First-principles data

Q: What does TASK on r2SCAN geometries give for MgZnO2 (Pmc21) with F on 6.25% of the O sites (2.6×10²¹ cm⁻³) (ordered alloy, periodic array of neutral dopants, site beside 2 Mg and 2 Zn, at the undoped r2SCAN lattice, site symmetry m, no spin-orbit coupling) (remark: the same calculation in HSE06 missed its lab check; another form is close in energy, and other methods may prefer it)?
A: The rise of the absorption edge (undoped host with as many electrons in rigid bands) is 1.508 eV, the optical effective mass (undoped host with as many electrons in rigid bands) is 0.599 m_e and the unscreened plasma energy (undoped host with as many electrons in rigid bands) is 2.47 eV.

Q: What does TASK on r2SCAN geometries give for Be-doped Ge (Fd-3m, 3.4×10²⁰ cm⁻³, 0.781 at.% substitutional Be) (neutral dopants on a regular lattice, r2SCAN cell of the dopant-free crystal, SOC off, L valley used for the CBM) (remark: the same calculation in HSE06 missed its lab check)?
A: The rise of the absorption edge (undoped host with as many holes in jellium) is 0.668 eV, the optical effective mass (undoped host with as many holes in jellium) is 0.268 m_e and the unscreened plasma energy (undoped host with as many holes in jellium) is 1.87 eV.

Q: What does LAK on r2SCAN geometries give for Re-substituted InGaZnO4 (R3m, 11.1% of the Zn sublattice, 1.4×10²¹ cm⁻³) (crystal with Ga layers and Zn layers kept apart, neutral dopants (q = 0) in a periodic array, cell vectors fixed at the undoped r2SCAN lattice, site symmetry 1, no spin-orbit interaction) (remark: the same calculation in HSE06 missed its lab check; another form is close in energy, and other methods may prefer it)?
A: The rise of the absorption edge (undoped host with as many electrons in rigid bands) is 1.323 eV, the optical effective mass (undoped host with as many electrons in rigid bands) is 0.466 m_e and the unscreened plasma energy (undoped host with as many electrons in rigid bands) is 2.01 eV.

Q: What does TASK on r2SCAN geometries give for GaSb (F-43m) with 6.25% of the Ga atoms replaced by Zn (1.1×10²¹ cm⁻³) (periodic dopant array, charge state q = 0, cell fixed to the undoped r2SCAN+rVV10 lattice, no SOC) (remark: the same calculation in HSE06 missed its lab check)?
A: The rise of the absorption edge (undoped host with as many holes in rigid bands) is 0.732 eV, the optical effective mass (undoped host with as many holes in rigid bands) is 0.334 m_e and the unscreened plasma energy (undoped host with as many holes in rigid bands) is 2.13 eV.